Computed values

r²SCAN+rVV10 gives Ni4TiGeO8 in F-43m (remark: not the ground state) a maximum local spin moment of 1.627 μ_B. DFT-LDA predicts that NiO8ICl in R3 has a maximum local spin moment of 1.530 μ_B. PW91 gives MnSnO3 (manganese metastannate) in R3c a maximum local spin moment of 4.302 μ_B. DFT-LDA predicts that a neutral vacant W site (next to 6 S) in WSSe in P-6m2 (24-atom cell) has a maximum local spin moment of 0.000 μ_B. r2SCAN meta-GGA predicts that CoNiZrTiO6 in R3 has a maximum local spin moment of 2.588 μ_B. BLYP gives HfNi5 in F-43m a maximum local spin moment of 0.034 μ_B. r²SCAN+rVV10 gives H4FeO2Cl2 in C2/m a maximum local spin moment of 3.660 μ_B. DFT-LDA predicts that the (001) face of C2/c ferrous metasilicate clinopyroxene (5.0 Å film) has a maximum local spin moment of 3.758 μ_B. HSEsol predicts that a neutral Sb-on-In antisite defect (next to 1 As and 3 Sb) in ordered InAs0.5Sb0.5 in P3m1 (36-atom cell) has a maximum local spin moment of 0.002 μ_B. Measurements on MnS (α, Fm-3m) find an ordered moment of 5 μB (for Mn, low temperature, neutron diffraction). r²SCAN+rVV10 predicts that MnS (manganese(II) sulfide) in I-4m2 has a maximum local spin moment of 4.124 μ_B. DFT-LDA gives a 2D sheet of CdCl2-type cobalt(II) chloride (3 layers) a maximum local spin moment of 2.451 μ_B. HSE06 hybrid DFT gives ThMnSe3 in Cmcm (remark: not the ground state) a maximum local spin moment of 4.355 μ_B. r2SCAN meta-GGA predicts that neutral interstitial Ga in GaAl5N6 in Cm (36-atom cell) has a maximum local spin moment of 0.072 μ_B. rev-vdW-DF2 gives GeCr2SiTe6 in R3 a maximum local spin moment of 3.021 μ_B. r2SCAN meta-GGA predicts that S substituting for F in alpha-KHF2 in I4/mcm (1 in 16) (remark: doubtful) has a maximum local spin moment of 0.215 μ_B. r²SCAN+rVV10 gives the (110) face of CoRu in P4/mmm (3.6 Å film) (remark: doubtful) a maximum local spin moment of 1.708 μ_B.